Simulation summary

tantalum disilicide [P6222], freestanding NW (wire axis ∥ [10-10], D = 0.45 nm), wire stoichiometry Ta3Si6, 9 atoms in the 1D unit cell, temperature 300 K, axial current flow by PBEsol on rescaled r²SCAN geometries (remark: not checked against measurements; partly reconstructed from the ideal cut) -> G_ball (ΔE_F = -0.2 eV) 2.00 G₀, G_ball (ΔE_F = -0.1 eV) 2.00 G₀, G_ball (ΔE_F = +0.1 eV) 2.07 G₀, G_ball (ΔE_F = +0.2 eV) 1.35 G₀
an O vacancy with added S near the interface of amorphous HfO2 on amorphous InGaZnO4, 5.7 Å into the amorphous HfO2 from interface 1 by hybrid DFT (HSE06) (remark: one site in one model; the passivant doesn't stay bonded at the defect; its depth differs with its charge) -> total spin magnetization in charge state +4 0.00 Bohr magnetons, shortest bond length of the S atom, to O, charge state +4 1.631 Å, intrinsic atomic orbital charge, S atom, q = +4 0.71 e